Calculated properties

We ran DFT-r2SCAN on BaCaRu₂Ge₂ (P4mm) and found that its volume per atom is 23.6 Å3/atom.